Computed values

the reaction Al(CH3)3I* → Al(CH3)3* + I* on Mo(110) / harmonic transition-state theory on optB88-vdW//rev-vdW-DF2 (remark: the same calculation in rev-vdW-DF2 missed its lab check on barriers; an adsorbate has partly split; a pose with a barely broken bond is lower; further bonds break past the saddle) / log10 k_fwd (s⁻¹) at 200 °C: 12.3 / log10 k_fwd (s⁻¹) at 300 °C: 12.4 / log10 k_fwd (s⁻¹) at 400 °C: 12.5
4H-SiC, (Si_C + C_i) complex, 4H polytype, charge 0, C1 symmetry, local vibrational mode: the 2nd highest of 3 / DFT (r2SCAN) (remark: may lie within the host's longitudinal optical band) / vibrational frequency in the harmonic approximation: 1010 cm-1 / vibrational frequency in the harmonic approximation with the defect's C labelled as ¹³C rather than ¹²C: 991 cm-1 / harmonic wavenumber for ¹²C → ¹³C substitution at a site 1.48 Å from the C atom of the defect: 998 cm-1
amorphous InGaZnO4 (cooled at 3 K/ps), O atom (bonded to 2 In and 1 Zn; 2.28 Å from the defect) at an O vacancy holding two H (charge +2; as one H on metal and a hydroxyl; the missing O was bonded to 2 In and 1 Ga; nearest metals Ga at 1.9 Å, In at 2.0 Å, In at 2.3 Å, Ga at 3.3 Å and Zn at 3.6 Å) / DFT (r2SCAN) (remark: not checked against measurements; a learned potential made the glass; without the cell's charged background, about 0.2 eV higher per unit of positive charge; with the core hole its sign may differ) / initial-state oxygen 1s core-electron binding energy minus its mean value in the film without defects: -0.38 eV / initial-state oxygen 1s core-electron binding energy minus that of the same atom without the defect: 0.27 eV
gaseous Ru(chd), name: (1,3-cyclohexadiene)ruthenium / ωB97M-V without VV10//ωB97X-D3(BJ) (remark: not checked against measurements) / orientationally averaged static electronic polarizability: 14.8 Å^3
bixbyite In2O3 in Ia-3, Bi on In's site, on the In site with 6 O neighbours at a mean 2.19 Å, net spin 0 μB at charge +2 and 1 μB at charge +1, in a metastable form at charge +2 / hybrid DFT (HSE06) (remark: such energies were too low in their lab check) / optical ionization energy (vertical) for electron detrapping from charge +1: 1.88 eV
an isolated pair of neutral Ga atoms, lowest electronic state found, spin-unrestricted / scalar-relativistic r2SCAN / excess of α over β electrons at an interatomic distance of 1.2 Å: 2 / excess of α over β electrons at an interatomic distance of 1.3 Å: 2 / excess of α over β electrons at an interatomic distance of 1.4 Å: 2 / excess of α over β electrons at an interatomic distance of 1.5 Å: 2 / excess of α over β electrons at an interatomic distance of 1.6 Å: 2 / excess of α over β electrons at an interatomic distance of 1.8 Å: 2
product complex (PC) for the ligand exchange SiF4(g) + Al(CH3)2Cl(g) → SiClF3(g) + Al(CH3)2F(g), multiplicity: singlet / ωB97M-V//ωB97X-D3(BJ) (remark: not checked against measurements) / enthalpy relative to the separated reactants at 298 K: 1.1 kJ/mol
otherwise hydrogen-terminated Si(001) 2x1 surface with non-rebonded SB-type steps, reaction SnH4(g) → SnH3* + H* (dissociative adsorption) at two neighbouring atoms of a step's edge (bare Si and bare Si), slab model with a 4.73 nm² lateral cell / HSE06-D3(BJ)//r2SCAN+rVV10 (remark: r2SCAN+rVV10 missed its lab check on barriers; a barrierless path may exist; a spin crossing wasn't calculated; its electronic state is in doubt) / Ea (relative to the adsorbed state): 0.01 eV / transition state energy with respect to the isolated reactants: -0.39 eV / energy barrier of the reverse step: 2.41 eV / overall activation energy, largest rise from any state to a later one: 0.01 eV
a-InGaZnO (In:Ga:Zn = 1:1:4), O atom (neighbours Zn at 1.90 Å (which has 3 O), Ga at 1.93 Å (5 O), In at 2.16 Å (4 O); 2.15 Å from the defect) at an O vacancy (charge +2; the missing O was bonded to 1 In and 3 Zn; nearest metals In at 1.6 Å, Zn at 2.5 Å, Zn at 2.5 Å, Zn at 2.7 Å and Ga at 3.0 Å) / LAK with a full core hole on r2SCAN geometries (remark: such values missed their lab check; a learned potential made the glass) / chemical shift of the O K absorption edge onset vs. the same atom with the defect absent: -0.58 eV / O K-edge absorption centroid shift relative to the same atom without the defect: 0.09 eV
amorphous AlF3, reaction Al(hfac)* + F* + Hhfac(g) → Al(hfac)2* + HF(g) at a top Al atom (originally bonded to 5 F), 1.39 nm² cell / RPBE//r2SCAN+rVV10 (remark: not checked against measurements; crowded by its periodic images; one site of one small amorphous model) / ligand uptake energy (negative = exothermic): 0.82 eV
β-Si3N4 in P63/m, Fe on Si's site, charge 0, spin 2, about Cs symmetry, nucleus: N with 3 Si at 1.73 to 1.74 Å, 4.45 Å from the atom with the most spin / hybrid DFT (HSE06) (remark: the ground state is unsure) / p-projected spin magnetization within the atom's PAW sphere: -0.018 electrons
amorphous oxide of In and Ga in the atomic ratio 3:1, O atom (bonded to 2 In and 1 Ga; 3.67 Å from the defect) at interstitial H (charge +1; as a hydroxyl; nearest metals In at 2.5 Å, In at 2.7 Å, In at 2.7 Å, In at 2.9 Å and In at 3.0 Å) / DFT (r2SCAN) (remark: such values missed their lab check; a learned potential made the glass; includes a lasting rearrangement of the glass) / electric quadrupole coupling constant C_Q of the O-17 nucleus: 5.49 MHz / electric-field-gradient (EFG) asymmetry η: 0.52
the reaction Al(Me-amd)Cl2* → AlCl2* + Me-amd* on Al/Sc-terminated Al3Sc(111), Me-amd: N,N'-dimethylacetamidinate / harmonic transition-state theory on rev-vdW-DF2 (remark: this method missed its lab check on barriers; a pose with a barely broken bond is lower) / log10 k_fwd (s⁻¹) at 200 °C: 8.6 / log10 k_fwd (s⁻¹) at 300 °C: 9.2 / log10 k_fwd (s⁻¹) at 400 °C: 9.7
second transition state in the aqueous cleavage of the Ge-Ge bond of Ge(GeH3)(OH)2-GeH3 (a cluster model of germanium) by F⁻, 3 further explicit waters, etchant at 1 mol/L, direct path with no adduct; at this point: H transfer / ωB97M-V/SMD//B3LYP-D4 / central Ge atomic charge (IAO): 1.36 e / intrinsic atomic orbital (IAO) charge of the departing germanium: -0.09 e
hydroxylated alpha-Al2O3 (0001) surface with 15.3 bridging OH groups per square nanometre, reaction O-H* + O-TiCl3* → (O)2TiCl2* + HCl (later ligand exchange; following O-H* + TiCl4 → O-TiCl3* + HCl; the grafted Ti is bonded to one O and two OH of the surface), slab model with a 1.37 nm² lateral cell / RPBE//r2SCAN+rVV10 (remark: r2SCAN+rVV10 missed its lab check on barriers) / activation energy: 0.93 eV / reverse activation energy from the adsorbed products: 0.47 eV / overall energy barrier including desorption (largest rise from any state to a later one): 0.93 eV
the second transition state in the aqueous cleavage of the Ge-O bond of Ge(OH)F2-OGe(OH)3 (a cluster model of GeO2) by HF, 3 further explicit waters, etchant at 1 mol/L, associative path; at this point: Ge-O forms / ωB97M-V/SMD//B3LYP-D4 / Wiberg bond order between the central Ge and the leaving O: 0.69 / central Ge atomic charge (IAO): 1.85 e / intrinsic atomic orbital (IAO) charge of the departing oxygen: -0.94 e / forming-bond Ge–O Wiberg index: 0.04
Ca/Hf co-substituted wurtzite AlN with cation-site fractions of 16.7% Ca and 16.7% Hf, stress-free, single Al32Ca8Hf8N48 special quasirandom structure, collective polarization reversal through the hexagonal-BN-like intermediate / r2SCAN+rVV10 / transition-state volume per cation: 23.04 Å^3 / lattice parameter ratio c/a of the transition-state structure: 1.275 / calculated VBM–CBM gap (at the transition state): 1.3 eV
gas-phase ion-pair formation e⁻ + BMeEt → BMe⁺ + C2H5⁻ + e⁻ / CCSD(T)//ωB97X-D3(BJ) (remark: not checked against measurements) / thermochemical onset at 0 K: 12.01 eV
Sr5Al9 in R-3m, r²SCAN geometry / LAK + Boltzmann transport with a constant mean free path (remark: not checked against measurements) / transverse ordinary magnetoresistance Δρ/ρ0 (three-axis mean, B × mean free path = 100 T·nm): 3.8 % / transverse ordinary magnetoresistance Δρ/ρ0 (three-axis mean, B × mean free path = 1000 T·nm): 110 % / longitudinal Lorentz-force magnetoresistance Δρ/ρ0 (three-axis mean, B × mean free path = 100 T nm): 2.1 % / longitudinal Lorentz-force magnetoresistance Δρ/ρ0 (three-axis mean, B × mean free path = 1000 T nm): 31 %
La⁻ + F channel of DEA to gaseous LaF / ωB97M-V//ωB97X-D3(BJ) (remark: not checked against measurements; spin-contaminated; an atom's spin-orbit lowering may be too small) / thermochemical onset at 0 K: 6.45 eV
amorphous oxide of In and Zn in the atomic ratio 1:1, O vacancy (charge +1; the missing O was bonded to 1 In and 2 Zn; nearest metals Zn at 1.7 Å, Zn at 1.9 Å, In at 2.4 Å, In at 3.4 Å and Zn at 3.6 Å) / hybrid DFT (HSE06) (remark: not checked against measurements; a learned potential made the glass; it may ionize in a larger cell) / relative energy referenced to the average of the two adjacent charge states (if positive, not stable at any Fermi level): 0.39 eV
low quartz (SiO2), (B_Si + N_O) complex, charge +1, spin 1/2, about C1 symmetry, nucleus: O with 2 Si at 1.60 to 1.64 Å, 2.88 Å from the atom with the most spin / DD-PBE0 on HSE06 geometries / ¹⁷O isotropic hyperfine coupling constant: -2.31 MHz / ¹⁷O axial hyperfine parameter b with A∥ = a + 2b: -1.12 MHz / nuclear quadrupole coupling constant of ¹⁷O: -6.07 MHz / N↑ − N↓ in the atom's Voronoi cell: 0.005 electrons
chlorine adatom layer on the NiAl(110) surface exposing both aluminum and nickel, slab area 0.94 × 10⁻¹⁴ cm² per cell / r2SCAN+rVV10//rev-vdW-DF2 (remark: not checked against measurements; lies above a mixture of thinner and denser layers in rev-vdW-DF2) / integral formation energy per adsorbate at 3.2 nm⁻², referred to gaseous Cl2: -2.17 eV / integral formation energy per adsorbate at 4.3 nm⁻², referred to gaseous Cl2: -2.18 eV / integral formation energy per adsorbate at 5.3 nm⁻², referred to gaseous Cl2: -2.20 eV / integral formation energy per adsorbate at 7.5 nm⁻², referred to gaseous Cl2: -2.22 eV
a-WO3 (4.1 OH/nm², model of W native oxide) vs. a-SiO2 (4.1 OH/nm²), initial uptake of bis(cyclopentadienyl)ruthenium with no inhibitor, precursor gas at 10 Pa / transition-state theory on HSE06-D3(BJ)//r2SCAN+rVV10 (no better than guessing on published processes) (remark: r2SCAN+rVV10 missed its lab check on sticking probabilities; first steps on ideal surfaces, not a film's selectivity; one patch of a glass that a learned potential made; the slab has a lower form; this approach missed its lab check on selectivity; uptake on oxidised W is rough) / log₁₀ of the uptake-rate ratio of oxidized W to SiO2 at 150 °C: 9.9 / log₁₀ of the uptake-rate ratio of oxidized W to SiO2 at 250 °C: 7.9 / log₁₀ of the uptake-rate ratio of oxidized W to SiO2 at 350 °C: 6.4